In4N2PBi [P3m1, #156] | DFT-r2SCAN | theoretical band gap: 0.00 eV
Cs5NaH4F2 [Cmmm] | HISS | theoretical band gap: 4.02 eV
In6ZnGeN8 [P-42m] | Hartree-Fock | theoretical band gap: 7.44 eV
Sc6RhP2 [P-62m] | N12 | theoretical band gap: 0.00 eV
HfMo3N4 [I4/mmm], on the lattice of HfTi3N4 | DFT-HSE06 | theoretical band gap: 0.00 eV
CeNI [P4/nmm, #129] | B3PW91 | theoretical band gap: 2.56 eV
YNi3ZnAl [P2/m, #10] | HSE12s+SOC | theoretical band gap: 0.00 eV
CsZnAgSe2 [Cmme] | DFT-r2SCAN | theoretical band gap: 2.31 eV
CaPt2GaSi [I4mm, #107] | DFT-PBEsol | theoretical band gap: 0.00 eV
RuAl3 [Pm-3n, #223] | DFT-HSE06 | theoretical band gap: 0.00 eV
Sc4La3BiO12 [P1, #1], +2% equibiaxial strain in (001), other strain components zero | DFT-HSE06 | theoretical band gap: 4.72 eV
AuBiS2 [R-3m], +1.5% biaxial strain in the (0001) plane, other dimensions held | DFT-HSE06 | theoretical band gap: 1.21 eV
Cs2AuCdI [P4/nmm, #129], at 6 GPa | DFT-HSE06 | theoretical band gap: 0.00 eV
Rb2Cu2HfS4 [C222], +1.5% uniaxial strain along [001] | DFT-r2SCAN | theoretical band gap: 2.46 eV
ZnPdP [F-43m, #216] | SCAN | theoretical band gap: 0.00 eV
YCuAl5 [P4/mmm, #123] | DFT-PBEsol | theoretical band gap: 0.00 eV